Computed values

crystal & symmetry & case & method & remark & result \\
\hline
CdZn$_8$Fe$_3$(PO$_4$)$_8$ & P$\bar{1}$ & - & r2SCAN+U & the magnetic order is undecided & site magnetic moment (max.) 3.56 μB; J$_s$ 0.22 T; energy by which FM order is favored over the best competing order 0.0 meV per magnetic atom \\
sodium rhodium selenide NaRhSe$_2$ & P$\bar{3}$m1 & - & r2SCAN+rVV10 & - & ΔH$_f$ -0.84 eV atom⁻¹ \\
Co2FeAl & Fm-3m & (110) surface, slab: large & RPBE & - & H adsorption energy (RPBE) -0.66 eV; CH$_3$ adsorption energy using the revised PBE functional of Hammer, Hansen and Nørskov 0.50 eV; RPBE ΔΔE_ads (H − CH$_3$) -1.16 eV \\
Sr-Ag compound SrAg$_5$ & P6/mmm & (10$\bar{1}$0) slab & r2SCAN & - & specific surface energy 0.81 J/m2 \\